Computed values

| Formula | Space group | Theory | Result |
|---|---|---|---|
| ThRuH6 | R-3m | DFT (r2SCAN) | pressure coefficient of the band gap dE_g/dP 3.6 meV/GPa; calculated V(dE_g/dV) -0.37 eV; calculated direct band gap deformation potential ∂E_g,dir/∂ln V -0.90 eV; B 103 GPa |
| CuSc2B4O10 | P21/c | DFT (r2SCAN) | pressure coefficient of the band gap dE_g/dP -9.4 meV/GPa; calculated V(dE_g/dV) 1.87 eV; calculated direct band gap deformation potential ∂E_g,dir/∂ln V 1.82 eV; relative change in magnetic moment per unit volumetric strain, (dM/M)/(dV/V) 0.07; B 200 GPa |
| ZnAl2(SeO3)4 | Pc | DFT (r2SCAN) | pressure coefficient of the band gap dE_g/dP -4.1 meV/GPa; calculated V(dE_g/dV) 0.28 eV; calculated direct band gap deformation potential ∂E_g,dir/∂ln V 0.63 eV; B 68.9 GPa |
| BaIrV2O8 | P-3 | DFT (r2SCAN) | pressure coefficient of the band gap dE_g/dP 33.3 meV/GPa; calculated V(dE_g/dV) -1.06 eV; calculated direct band gap deformation potential ∂E_g,dir/∂ln V -1.14 eV; relative change in magnetic moment per unit volumetric strain, (dM/M)/(dV/V) 0.30; B 31.9 GPa |